Relaxed structures from a DFT study of the reaction O-In(NMe2)2* + H2O → O-In(NMe2)(OH)* + HNMe2 (co-reactant's ligand exchange; following O-H* + In(NMe2)3 → O-In(NMe2)2* + HNMe2; the grafted In is bonded to one O and one OH of the surface) on hydroxylated wurtzite ZnO(0001), with 5.6 bridging OH per nm²

They can include metastable forms and reference structures, such as a clean host or a free molecule. Learned potentials proposed many of the starting structures, and made any amorphous part.

A slab (C2H18InNO55Zn48), relaxed in r2SCAN+rVV10 with the first 54 atoms held:
125
Lattice="11.174 0 0 -5.587 9.677 0 0 0 30" pbc="T T F"
H 0.863 1.576 6
H 6.45 1.576 6
H 0.863 4.802 6
H 6.45 4.802 6
H 0.863 8.027 6
H 6.45 8.027 6
O 0.86 1.577 6.964
O 6.447 1.577 6.964
O 3.672 3.197 6.997
O 9.259 3.197 6.997
O 0.86 4.803 6.964
O 6.447 4.803 6.964
O -1.915 6.423 6.997
O 3.672 6.423 6.997
O 0.86 8.028 6.964
O 6.447 8.029 6.964
O -1.915 9.648 6.997
O 3.672 9.648 6.997
Zn 4.475 1.585 7.592
Zn 10.062 1.585 7.592
Zn 1.898 3.19 7.626
Zn 7.486 3.19 7.626
Zn -1.112 4.81 7.592
Zn 4.475 4.81 7.592
Zn -3.688 6.416 7.626
Zn 1.898 6.416 7.626
Zn -1.112 8.036 7.592
Zn 4.475 8.036 7.592
Zn -3.688 9.642 7.626
Zn 1.898 9.642 7.626
O 4.606 1.587 9.586
O 10.193 1.587 9.586
O 1.752 3.179 9.559
O 7.339 3.179 9.559
O -0.981 4.812 9.586
O 4.606 4.812 9.586
O 1.752 6.405 9.559
O 7.339 6.405 9.559
O -0.981 8.038 9.586
O 4.606 8.038 9.586
O -3.836 9.63 9.559
O 1.752 9.63 9.559
Zn 3.638 3.2 10.166
Zn 9.225 3.2 10.166
Zn -1.949 6.425 10.166
Zn 3.638 6.425 10.166
Zn -1.949 9.651 10.166
Zn 3.638 9.651 10.166
Zn 0.864 1.565 10.272
Zn 6.451 1.565 10.272
Zn 0.864 4.791 10.272
Zn 6.451 4.79 10.272
Zn 0.864 8.016 10.272
Zn 6.451 8.016 10.272
O 3.589 3.162 12.143
O 9.184 3.191 12.11
O -1.983 6.449 12.131
O 3.583 6.395 12.131
O -1.995 9.606 12.14
O 3.589 9.642 12.126
O 0.889 1.592 12.219
O 6.449 1.605 12.242
O 0.902 4.782 12.216
O 6.466 4.837 12.219
O 6.445 8.026 12.219
O 0.899 8.024 12.254
Zn -1.016 4.817 12.645
Zn 4.528 1.543 12.725
Zn 10.155 1.581 12.675
Zn 4.553 4.782 12.692
Zn 4.54 8.015 12.694
Zn -1.011 8.027 12.787
Zn 7.386 3.237 12.888
Zn 7.386 6.442 12.943
Zn -3.825 9.641 12.916
Zn 1.787 9.668 12.91
Zn 1.784 3.187 12.994
Zn 1.783 6.378 12.951
O -1.045 4.803 14.543
O 10.108 1.573 14.595
O 4.544 4.723 14.623
O 4.453 7.987 14.623
O 4.517 1.441 14.678
O -0.936 8.027 14.743
O 7.378 0.098 14.939
O 7.416 3.309 14.889
O 7.4 6.477 14.929
O -3.881 9.634 14.887
O 1.81 3.169 14.993
O 1.792 6.324 14.971
Zn 6.327 1.738 15.35
Zn 3.717 3.113 15.35
Zn -1.847 3.212 15.286
Zn 3.709 6.336 15.336
Zn 3.723 9.645 15.319
Zn -1.871 6.372 15.388
Zn 0.906 8.026 15.425
Zn -1.999 9.543 15.374
Zn 6.297 4.868 15.533
Zn 6.227 8.031 15.549
Zn 0.668 1.571 15.565
Zn 0.588 4.796 15.662
O 5.341 3.043 16.677
O -0.327 3.132 16.678
O 5.303 6.352 16.678
O 5.277 9.605 16.696
O -0.696 6.001 16.919
O -1.85 9.15 17.334
O 1.151 8.341 17.399
H 5.236 2.882 17.619
H -0.49 3.361 17.597
H 5.193 6.308 17.632
H 1.299 9.277 17.565
H 5.113 9.587 17.642
H -2.626 9.362 17.86
In -0.667 7.558 18.164
H 4.684 0.14 20.141
N -1.121 7.73 20.158
H -1.22 5.666 20.522
C -0.755 8.967 20.814
C -0.942 6.592 21.033
H 0.292 8.994 21.167
H 0.091 6.475 21.406
H -1.389 9.135 21.698
H -1.589 6.687 21.919

A slab (C2H18InNO55Zn48), relaxed in r2SCAN+rVV10 with the first 54 atoms held:
125
Lattice="11.174 0 0 -5.587 9.677 0 0 0 30" pbc="T T F"
H 0.863 1.576 6
H 6.45 1.576 6
H 0.863 4.802 6
H 6.45 4.802 6
H 0.863 8.027 6
H 6.45 8.027 6
O 0.86 1.577 6.964
O 6.447 1.577 6.964
O 3.672 3.197 6.997
O 9.259 3.197 6.997
O 0.86 4.803 6.964
O 6.447 4.803 6.964
O -1.915 6.423 6.997
O 3.672 6.423 6.997
O 0.86 8.028 6.964
O 6.447 8.029 6.964
O -1.915 9.648 6.997
O 3.672 9.648 6.997
Zn 4.475 1.585 7.592
Zn 10.062 1.585 7.592
Zn 1.898 3.19 7.626
Zn 7.486 3.19 7.626
Zn -1.112 4.81 7.592
Zn 4.475 4.81 7.592
Zn -3.688 6.416 7.626
Zn 1.898 6.416 7.626
Zn -1.112 8.036 7.592
Zn 4.475 8.036 7.592
Zn -3.688 9.642 7.626
Zn 1.898 9.642 7.626
O 4.606 1.587 9.586
O 10.193 1.587 9.586
O 1.752 3.179 9.559
O 7.339 3.179 9.559
O -0.981 4.812 9.586
O 4.606 4.812 9.586
O 1.752 6.405 9.559
O 7.339 6.405 9.559
O -0.981 8.038 9.586
O 4.606 8.038 9.586
O -3.836 9.63 9.559
O 1.752 9.63 9.559
Zn 3.638 3.2 10.166
Zn 9.225 3.2 10.166
Zn -1.949 6.425 10.166
Zn 3.638 6.425 10.166
Zn -1.949 9.651 10.166
Zn 3.638 9.651 10.166
Zn 0.864 1.565 10.272
Zn 6.451 1.565 10.272
Zn 0.864 4.791 10.272
Zn 6.451 4.79 10.272
Zn 0.864 8.016 10.272
Zn 6.451 8.016 10.272
O 3.607 3.159 12.14
O 9.198 3.22 12.111
O 3.578 6.409 12.139
O -1.993 6.476 12.119
O -1.964 9.601 12.142
O 3.589 9.67 12.141
O 0.873 1.565 12.223
O 6.477 1.604 12.241
O 0.91 4.773 12.226
O 6.455 4.809 12.21
O 6.416 8.011 12.202
O 0.888 8.023 12.261
Zn -1.026 4.851 12.649
Zn 4.562 1.543 12.715
Zn 10.137 1.611 12.712
Zn 4.553 4.796 12.698
Zn 4.525 8.034 12.714
Zn -1.009 8.012 12.85
Zn 1.8 3.155 12.931
Zn 7.406 3.237 12.912
Zn 7.37 6.423 12.909
Zn -3.805 9.599 12.852
Zn 1.781 9.656 12.933
Zn 1.775 6.391 12.957
O -1.015 4.961 14.54
O 4.508 4.753 14.631
O 4.422 8.056 14.65
O 4.567 1.468 14.666
O 10.115 1.699 14.651
O -0.945 8.022 14.815
O -3.849 9.547 14.811
O 7.468 3.321 14.899
O 7.314 6.45 14.853
O 7.376 0.079 14.961
O 1.824 3.06 14.961
O 1.776 6.319 14.987
Zn 9.311 0.06 15.333
Zn 3.75 3.114 15.339
Zn 3.707 6.378 15.343
Zn 0.729 1.457 15.422
Zn 6.378 1.754 15.374
Zn -1.799 3.366 15.394
Zn -1.981 9.589 15.357
Zn 0.71 4.679 15.451
Zn -1.98 6.406 15.463
Zn 6.227 7.999 15.531
Zn 6.289 4.86 15.555
Zn 0.878 8.039 15.553
O 10.93 0.061 16.662
O 5.375 3.108 16.654
O 5.298 6.407 16.676
O -0.411 3.708 16.821
H -0.834 4.464 17.292
O -1.736 6.087 17.322
O -1.862 9.485 17.326
H 10.831 0.203 17.608
H 5.316 3.002 17.608
H 5.248 6.398 17.636
N 0.977 8.123 17.578
H 6.3 0.531 17.729
H 8.004 0.011 17.751
H 1.548 6.1 17.801
H 2.907 7.247 17.787
H 3.093 0.283 17.871
C 1.868 7.095 18.124
C 1.398 9.433 18.084
In -1.087 7.716 18.243
H 1.878 7.112 19.222
H 1.39 9.458 19.181
O -1.144 8.245 20.186
H -1.518 7.56 20.746

A slab (C2H18InNO55Zn48), relaxed in r2SCAN+rVV10 with the first 54 atoms held:
125
Lattice="11.174 0 0 -5.587 9.677 0 0 0 30" pbc="T T F"
H 0.863 1.576 6
H 6.45 1.576 6
H 0.863 4.802 6
H 6.45 4.802 6
H 0.863 8.027 6
H 6.45 8.027 6
O 0.86 1.577 6.964
O 6.447 1.577 6.964
O 3.672 3.197 6.997
O 9.259 3.197 6.997
O 0.86 4.803 6.964
O 6.447 4.803 6.964
O -1.915 6.423 6.997
O 3.672 6.423 6.997
O 0.86 8.028 6.964
O 6.447 8.029 6.964
O -1.915 9.648 6.997
O 3.672 9.648 6.997
Zn 4.475 1.585 7.592
Zn 10.062 1.585 7.592
Zn 1.898 3.19 7.626
Zn 7.486 3.19 7.626
Zn -1.112 4.81 7.592
Zn 4.475 4.81 7.592
Zn -3.688 6.416 7.626
Zn 1.898 6.416 7.626
Zn -1.112 8.036 7.592
Zn 4.475 8.036 7.592
Zn -3.688 9.642 7.626
Zn 1.898 9.642 7.626
O 4.606 1.587 9.586
O 10.193 1.587 9.586
O 1.752 3.179 9.559
O 7.339 3.179 9.559
O -0.981 4.812 9.586
O 4.606 4.812 9.586
O 1.752 6.405 9.559
O 7.339 6.405 9.559
O -0.981 8.038 9.586
O 4.606 8.038 9.586
O -3.836 9.63 9.559
O 1.752 9.63 9.559
Zn 3.638 3.2 10.166
Zn 9.225 3.2 10.166
Zn -1.949 6.425 10.166
Zn 3.638 6.425 10.166
Zn -1.949 9.651 10.166
Zn 3.638 9.651 10.166
Zn 0.864 1.565 10.272
Zn 6.451 1.565 10.272
Zn 0.864 4.791 10.272
Zn 6.451 4.79 10.272
Zn 0.864 8.016 10.272
Zn 6.451 8.016 10.272
O 3.601 3.165 12.122
O 9.189 3.224 12.1
O -1.992 6.466 12.128
O -1.967 9.605 12.146
O 0.859 1.594 12.209
O 6.521 1.578 12.232
O 0.947 4.797 12.222
O 6.43 4.774 12.195
O 3.587 6.452 12.161
O 6.405 8.013 12.209
O 3.595 9.625 12.158
O 0.86 8.022 12.291
Zn 4.596 1.567 12.638
Zn -0.994 4.834 12.594
Zn 10.115 1.596 12.678
Zn 4.531 4.811 12.704
Zn 7.338 6.391 12.846
Zn 4.541 8.034 12.847
Zn -3.83 9.625 12.808
Zn 1.806 3.164 12.937
Zn 7.403 3.231 12.927
Zn -1.032 8.013 12.873
Zn 1.794 6.408 13
Zn 1.797 9.636 12.976
O -0.927 4.898 14.486
O 4.649 1.518 14.571
O 10.078 1.688 14.594
O 4.448 4.759 14.612
O 7.267 6.336 14.783
O 4.557 8.074 14.827
O -3.88 9.629 14.764
O 7.476 3.313 14.902
O -1.083 8.027 14.886
O 7.4 0.018 15.031
O 1.838 3.065 14.959
O 1.784 6.375 15.051
Zn 3.584 0.067 15.196
Zn 3.769 3.105 15.341
Zn -2.038 6.223 15.305
Zn 9.367 0.078 15.448
Zn 0.685 1.513 15.427
Zn 6.428 1.719 15.395
Zn -1.793 3.343 15.364
Zn 0.761 4.685 15.474
Zn 3.741 6.38 15.48
Zn 6.439 7.961 15.49
Zn 6.213 4.801 15.619
Zn 0.795 8.036 15.609
O 5.381 3.005 16.623
O -0.413 3.688 16.809
O 10.815 0.526 16.892
O 5.075 5.943 16.881
O 3.627 0.324 17.234
O -1.845 5.972 17.205
H -0.865 4.436 17.267
H 5.529 6.6 17.426
O -4.056 8.041 17.39
H 2.735 0.601 17.474
H -0.642 1.24 17.479
H 5.301 3.064 17.579
In -1.845 7.913 17.567
N 0.405 8.154 17.628
H 5.993 0.583 17.748
H -4.524 8.843 17.674
H 0.615 6.082 17.956
H 2.007 9.507 17.985
H 2.139 7.002 18.088
C 0.928 9.405 18.182
C 1.059 7.019 18.297
H 0.796 9.453 19.272
H 0.942 7.072 19.387
